Computed values

Calculations on B₂Ir₃Sc [P6/mmm, No. 191] with r2SCAN yield a shear modulus of 149 GPa and a Young's modulus of 378 GPa.
Calculations on FeNiAs2 [Pmn21] with r2SCAN yield a largest atomic moment of 2.04 μB, a magnetisation of 0.40 T, a size of the spin polarisation at Fermi level of 56 % and a lead of parallel spins over the best other order of 24 meV per magnetic atom.
With r2SCAN+rVV10, we obtain for CuGd₂Sb₄ [P4̄m2, No. 115] a density of 8.12 g/cm³, an energy above competing phases of 0 meV/atom, a cohesive energy of 4.21 eV/atom and a states at Fermi level of 0.35 per eV per atom.
Calculations on cesium metatitanate [Cmcm, No. 63] with HSE06 yield a calculated band gap of 5.08 eV.